Simulation summary

Q: What does N12 give for KYRuH6 (F-43m)?
A: The formation energy is -0.25 eV/atom.

Q: What does DFT (LDA) give for AlPdBaSi₂ (I-4m2)?
A: The formation energy is -0.59 eV/atom.

Task: estimate the vdW-DF result for ordered Cs₁.₅K₀.₅LiP (Pm).
Answer: formation energy -0.57 eV/atom

Q: What does rev-vdW-DF2 give for ordered Sr₀.₅Ca₀.₅GeTe₀.₅S₁.₅ (Pm)?
A: The formation energy is -1.15 eV/atom.

Task: estimate the DFT (LDA) result for ScRh2Cu (P4/mmm).
Answer: formation energy -0.53 eV/atom

Task: estimate the DFT (r2SCAN) result for ScRbGeCl₆ (P312).
Answer: formation energy -1.90 eV/atom

Q: What does DFT-PBEsol give for ZnGaZr₄C₂ (P-6m2)?
A: The formation energy is -0.67 eV/atom.

Q: What does SCAN give for ordered CdS₀.₅Se₀.₅ (I-42d) (remark: doubtful: it includes the strain energy of another functional's geometry)?
A: The formation energy is -0.75 eV/atom.